Simulation summary

| Compound | Space group | Functional | Mixing enthalpy (reference states: Si and C, both in space group Ia-3) [meV per atom] |
|---|---|---|---|
| SiC3 | Cc | DFT-PBE | 83.67 |